monoclinic OsHI6 (C2/m, #12), at 2 GPa
functional: DFT (r2SCAN)
DOS within ~0.4 eV of E_F: 0.877 states/eV per atom

Ru2C (Pnnm)
functional: AM05
DOS within ~0.4 eV of E_F: 0.925 states/eV per atom